Pd6Au3Al [P2_1/m, monoclinic] by DFT-r2SCAN -> minimum palladium–aluminum bond distance d_min 2.52 angstrom, nearest-neighbour Pd–Pd distance 2.70 angstrom, minimum palladium–gold bond distance d_min 2.74 angstrom
Ca2YAg3 [P4/mmm, tetragonal] by DFT-r2SCAN -> shear modulus G 19.4 GPa, tensile modulus 51.1 GPa, negative ratio of transverse to axial strain 0.32, crystal density 5.53 g cm⁻³, bulk modulus B 47.5 GPa, universal elastic anisotropy (AU) 0.12
EuSbO2I [Cmcm, orthorhombic] by DFT-r2SCAN -> me* along c 0.44 mₑ, electron effective mass me* along the a direction 0.54 mₑ, electron effective mass along the b axis 1.5 mₑ
NiPdPtGa [Pmmm, orthorhombic] by DFT-r2SCAN -> theoretical electronic band gap 0.00 eV
La2Ge3 [Immm, orthorhombic] by DFT-r2SCAN -> heat of formation -0.81 eV/atom
Ta2Cr2CoNi [Amm2, orthorhombic] by DFT-r2SCAN -> magnitude of the Co spin magnetic moment with spin-orbit coupling 1.28 Bohr magnetons, magnitude of the Ni spin magnetic moment with spin-orbit coupling 0.15 Bohr magnetons, net spin moment with SOC 1.95 μB per formula unit
LaYS2 [R-3m] by DFT-r2SCAN -> electric field gradient (EFG) Vzz at sulfur nuclei -0.04 ×10²¹ V/m²
ZnMo8O10 [I41] by r2SCAN+U -> energy above the convex hull 292 meV/atom, crystal density 7.00 g cm⁻³